Q: What does LDA give for AlB$_3$P$_4$ (Imm2) (remark: doubtful)?
A: The density of states N(E) averaged over approximately E$_F$ ± 0.2 eV is 0.047 states/eV per atom.

Task: estimate the PBE result for Ru.
Answer: density of states N(E) averaged over approximately E$_F$ ± 0.2 eV 0.799 states/eV per atom

Task: estimate the PBE result for Ag$_2$NiSn intermetallic (Pmn2$_1$) (-2.4% biaxial strain parallel to (010)).
Answer: density of states N(E) averaged over approximately E$_F$ ± 0.2 eV 0.462 states/eV per atom

Task: estimate the PBE result for TiNiAl2 (I4/mmm) (+3% uniaxial strain along [001]).
Answer: density of states N(E) averaged over approximately E$_F$ ± 0.2 eV 0.974 states/eV per atom, average band velocity magnitude at E$_F$ 2.274 10⁵ m/s, spin polarisation of the electronic states near the Fermi level 13.18 %, maximum local spin moment 0.726 μ_B, elastic strain energy 0.036 meV/atom and σ$_{uniaxial}$ (tensile > 0) 0.246 GPa